formula & symmetry & system & functional & remark & result \\
\hline
orthorhombic Mn1 N3 Th2 & Immm, #71 & - & r²SCAN & - & fractional change in magnetic moment per fractional change in volume 0.88; bulk modulus under hydrostatic loading 201 GPa \\
rhombohedral B1 Ca2 Pd6 Zn1 & R-3m, #166 & - & r²SCAN & - & imaginary part of the interband dielectric function at 3 eV 11; imaginary part of the interband dielectric function at 5 eV 3.9 \\
orthorhombic Al1 Ca1 In1 & Pnma, #62 & - & r²SCAN & - & orbital-resolved DOS at EF for Ca 3d (eV⁻¹ per Ca atom) 0.29; orbital-resolved DOS at EF for In 5s (eV⁻¹ per In atom) 0.051; orbital-resolved DOS at EF for In 5p (eV⁻¹ per In atom) 0.21; orbital-resolved DOS at EF for Al 3p (eV⁻¹ per Al atom) 0.20 \\
tetragonal Ir1 Ru2 Y3 & P4/mmm, #123 & 193Ir nuclear gamma resonance (NGR) spectrum & r²SCAN & - & Ir isomer shift δ (vs. Ir metal) 1.23 mm/s \\
VFe6Rh & P4/mmm & - & r²SCAN & - & imaginary part of the interband dielectric function at 0.5 eV 49; imaginary part of the interband dielectric function at 0.75 eV 44; imaginary part of the interband dielectric function at 1 eV 31; imaginary part of the interband dielectric function at 1.25 eV 30; imaginary part of the interband dielectric function at 1.5 eV 30; imaginary part of the interband dielectric function at 2 eV 28 \\
Rh4SnSb3 & Pm & - & r²SCAN & metallic, and in good metals electrons carry most of the heat & bulk-to-shear modulus ratio 2.37; vl 4.78 km s⁻¹; vt 2.48 km s⁻¹; mean acoustic wave velocity 2.78 km s⁻¹; characteristic Debye temperature Θ 313 K; minimal lattice thermal conductivity (k_min) 0.78 W/m·K \\
monoclinic La1 O7 Si2 Ti1 & C2, #5 & - & r²SCAN+U shifted to the HSE06 gap & - & long-wavelength refractive index 1.80; optical dielectric constant 3.25; index of refraction at 589 nm 1.83; double refraction at long wavelengths 0.065; birefringence (λ = 589 nm) 0.069; Vd 43 \\
orthorhombic Ni6 P2 Sr1 & Cmmm, #65 & - & r²SCAN & - & net magnetization 0.20 μB/atom \\
orthorhombic B1 F6 K3 & Cmc21, #36 & - & r²SCAN & - & average Bader charge of K 0.89 e; average Bader charge of B 2.52 e; average Bader charge of F -0.87 e \\
tetragonal Ga4 La2 Pt1 Rh3 & P-4m2, #115 & - & r²SCAN & - & ρλ along the worst axis 28.5 ×10⁻¹⁶ Ω m² \\
monoclinic Ba1 Mn1 Se3 & C2/c, #15 & - & r²SCAN+rVV10 & - & largest local spin moment inside an integration sphere 3.17 Bohr magnetons \\
monoclinic Ge2 Hf1 Nb1 Ni1 & C2/m, #12 & - & r²SCAN & - & imaginary part of the interband dielectric function at 0.5 eV 47; imaginary part of the interband dielectric function at 0.75 eV 31; imaginary part of the interband dielectric function at 1 eV 28; imaginary part of the interband dielectric function at 1.25 eV 27; imaginary part of the interband dielectric function at 1.5 eV 24; imaginary part of the interband dielectric function at 2 eV 21 \\
orthorhombic Al4 Fe2 O18 Si5 & Cccm, #66 & - & r²SCAN+U & - & electron effective mass me* along the a direction 16 m₀; electron m* (∥ c) 19 m₀; electron effective mass along b 42 m₀ \\
BaBe2SnCl8 & R-3 & - & HSE06 & - & calculated electronic band gap 4.79 eV \\
triclinic C28H20N2 & P-1, #2 & - & r²SCAN+rVV10 & - & CBM effective mass 3.30 m₀ \\
rhombohedral Ca3 O6 Ru1 & R-3, #148 & - & r²SCAN & - & modulus of rigidity 44.8 GPa; E 119 GPa; Poisson's ratio 0.33; ρ 3.86 g/cm3; bulk modulus under hydrostatic loading 114 GPa; A^U 0.36 \\